DFT results

- monoclinic La₂Co₄Cu₅Ag (space group C2/m): PBEsol+DMFT at 600 K with a fixed double counting DMFT magnetic-ion character of the band-edge states (lesser of the two edge values, 0 if there is no gap or a broad band defines it) 0.00 %